First-principles data

Task: estimate the RPBE result for a (100) slab of monoclinic ordered RhSn0.5Ge0.5 (space group P21/c).
Answer: ΔE_ads(OH) at the RPBE level 0.01 eV